Computed values

6R-tantalum diselenide, Ti incorporated on the Ta sublattice (Ti$_{Ta}$) (site 1 of 2), 1 in 8 | rVV10 (remark: doubtful: the cells may differ in a second way, such as a distortion that only some of them made, so their differences needn't come from the stated change) | density of states within about 0.4 eV of the Fermi level 0.558 states/eV per atom